Simulation summary

At the ωB97M-V/SMD//B3LYP-D4 with no outer waters level, aqueous-phase [NiBr2(H2O)4] (octahedral, triplet) shows a q_IAO(Ni) of 1.29 e, a mean partial charge per bromine ligand in the intrinsic atomic orbital basis of -0.79 e, an average IAO charge per water ligand of 0.07 e, an IAO partial charge of the most positively charged hydrogen atom of 0.431 e and an electron spin population at the nickel centre of 1.75.